DFT results

We ran DFT (LDA) on Pb substituting for Ga (6-fold site) in KGa3 in F222 (1 in 18) (remark: doubtful: it includes the strain energy of another functional's geometry) and found that its energy of substitution is 0.89 eV.

We ran AM05 on a bromine substitutional on sulfur (next to 1 Ge) in Ag2GeS3 in Cmc21, #36 (1 in 24) (remark: doubtful: it includes the strain energy of another functional's geometry) and found that its energy of substitution is 0.33 eV.

We ran LDA+U on a titanium substitutional on tantalum in Li2TaBiO6 in R3, #146 (1 in 4) and found that its calculated largest spacing between adjacent energy levels near the Fermi level is 1.601 eV and its calculated energy separation between the highest filled and lowest empty states is 0.000 eV.

When the (100) surface of SrScP in P4/nmm (22.9 Å film) is calculated with HSE03, the work function is 3.12 eV.

We ran r²SCAN+rVV10 on a silver substitutional on gold in Au2Cu3 in P4/m, #83 (1 in 12) and found that its mean density of states in a window of roughly ±0.4 eV centred on EF is 0.277 states/eV per atom.

When a neutral Mo-on-W antisite in WMo3C4 in Pmn21 (32-atom cell) is calculated with mTASK, the mean density of states in a window of roughly ±0.4 eV centred on EF is 0.186 states/eV per atom.

We ran DFT-PBEsol on a zirconium substitutional on hafnium in a sheet of HfTiS2Se2 (1 in 6) and found that its work function is 5.42 eV.

When a freestanding sheet of Al3B5N5P3 in Cm, #8 (2 layers) is calculated with optB88-vdW, the electron effective mass m* is 0.67 m₀.